- free pair of neutral lanthanum and lead atoms, lowest-energy electronic solution found: scalar-relativistic r2SCAN highest occupied orbital energy (2.6 Å apart) -3.39 eV